Computed values

MnH2C6O4S in C2/c
functional: r²SCAN+rVV10
average spin moment m$_s$ per Mn site including the moments it induces: 5 μ_B

sodium iron tin oxide (Na2FeSnO4) in P2/m
functional: r²SCAN+U
average spin moment m$_s$ per Fe site including the moments it induces: 4 μ_B

NiFe$_2$(PO$_4$)$_2$ in P2$_1$
functional: r²SCAN+U
average spin moment m$_s$ per Ni site including the moments it induces: 2 μ_B

Mg4MnS5 in C2/m
functional: r²SCAN
average spin moment m$_s$ per Mn site including the moments it induces: 5 μ_B

Rb$_2$KCu$_2$Cl$_7$ in I4/mmm
functional: r²SCAN
average spin moment m$_s$ per Cu site including the moments it induces: 0.61 μ_B

CuWO$_4$ in P$\bar{1}$
functional: r²SCAN+U
remark: Some of its fitted couplings may be false, so none of these values can be relied on
average spin moment m$_s$ per Cu site including the moments it induces: 1 μ_B

Na$_3$Ca$_2$RhO$_6$ in C2/m
functional: r²SCAN
average spin moment m$_s$ per Rh site including the moments it induces: 2 μ_B

Li$_5$MnO$_4$ in P$\bar{1}$
functional: r²SCAN+U
average spin moment m$_s$ per Mn site including the moments it induces: 4 μ_B

VF$_3$·3H$_2$O in R3m
functional: r²SCAN+U+rVV10
average spin moment m$_s$ per V site including the moments it induces: 2 μ_B

CsCoO$_2$ in Cmce
functional: r²SCAN
average spin moment m$_s$ per Co site including the moments it induces: 3.58 μ_B

Na$_4$Sc$_3$CrTe$_8$ in R$\bar{3}$m
functional: r²SCAN+rVV10
average spin moment m$_s$ per Cr site including the moments it induces: 3 μ_B

V$_6$GaAs in Pm$\bar{3}$
functional: r²SCAN
average spin moment m$_s$ per V site including the moments it induces: 0.19 μ_B

MnGa$_2$Br$_6$Cl$_2$ in C2/m
functional: r²SCAN+U+rVV10
average spin moment m$_s$ per Mn site including the moments it induces: 5 μ_B

hematite (Fe$_2$O$_3$)
functional: r²SCAN
average spin moment m$_s$ per Fe site including the moments it induces: 4.6 μ_B

(NH$_4$)$_2$VO(P$_2$O$_7$) in P4bm
functional: r²SCAN+U+rVV10
average spin moment m$_s$ per V site including the moments it induces: 1 μ_B

LiMnF5 in Pmmn
functional: r²SCAN+U
average spin moment m$_s$ per Mn site including the moments it induces: 3 μ_B